formula; symmetry; theory; plasma frequency ω_p [eV]; root-mean-square Fermi velocity [×10⁵ m/s]; ρ·λ [×10⁻¹⁶ Ω m²]; minimum plasma energy ħω_p [eV]; ω_p,max [eV]; resistivity–mean free path product along the best axis [×10⁻¹⁶ Ω m²]
lanthanum cobalt copper germanide (LaCoCuGe2); #119; r2SCAN; 4.55; 6.61; 16.5; 4.33; 4.96; 14.4
mercury vanadium bromide (HgVBr3); #2; r²SCAN+U+rVV10; 0.62; 1.33; 214; 0.24; 0.79; 134
intermetallic BaSr4In; #123; r2SCAN; 2.19; 4.70; 58.0; 0.42; 2.66; 40.1
intermetallic ScPdAl; #189; r2SCAN; 3.91; 3.63; 13.5; 3.18; 5.07; 8.41